Calculated properties

Crystal & Space group & Theory & Remark & Calculated electronic band gap [eV] \\
\hline
C₁₆H₁₆I₂O₁₄Zn₂ & No. 5 & HSE06 & - & 4.24 \\
B₃H₁₂Pu & No. 226 & HSE06 & - & 3.20 \\
H₂PtRb₂ & No. 139 & HSE06 & - & 2.83 \\
α-NaFeO2-type ErKSe₂ & - & r²SCAN+rVV10 & 4f levels left out & 2.28 \\
Al₂Cu₂PtRhTi₂ & No. 115 & r2SCAN & - & 0.00 \\
Na₁₂Rb₂Te₇ & No. 174 & r²SCAN+rVV10 & - & 2.41 \\
F₇O₃Os₂ & No. 14 & r²SCAN+rVV10 & - & 1.21 \\
Au₃O₆Po & No. 12 & r2SCAN & - & 0.21 \\